## Au2ZnF8 in P2_1/c, H_i
r2SCAN with HSE06 band edges results
transition level ε(+/0) measured from the VBM: 2.04 eV
transition level ε(+/0) measured down from the CBM: 1.87 eV
transition level ε(0/−) measured from the VBM: 3.67 eV
transition level ε(0/−) measured down from the CBM: 0.25 eV

## m-ZrO2, Ti_Zr–F_i
HSE results
remark: the host may rearrange around Ti_Zr–F_i(0); Ti_Zr–F_i can rearrange into a lower defect
defect magnetic moment μ in the q = 0 state: 1 Bohr magnetons

## AlZn2AgS4 in I-42m, (101) face, outermost layer a half-occupied layer of Ag, subsurface S
r²SCAN results
γ_surf: 0.6 J m⁻²

## CoAuF6 in P-1, (010) surface, ending in F over F and F, from the bulk band edges
r2SCAN+U+rVV10 results
E_vac − E_CBM: 7.4 eV

## MgCsH3 in R-3m, (10-11) face, outermost layer a half-occupied layer of CsH, subsurface Cs
r²SCAN results
γ_surf: 0.3 J m⁻²

## SrAg2 in Imma, (001) surface, ending in Sr over 2 Ag
r²SCAN results
γ_surf: 0.8 J m⁻²

## ordered CdTe0.8S0.2 in R3m, (11-20) face, outermost layer Cd5Te4S, subsurface Cd5Te4S
r2SCAN+rVV10 results
tensile surface stress τ averaged over in-plane directions: 0.4 N/m

## ordered ZnTe0.5S0.5 in Cm, S_i, in the growth that favours it most
r2SCAN with HSE06 band edges results
remark: further charges may be stable
formation energy for EF in the middle of the band gap: 2.48 eV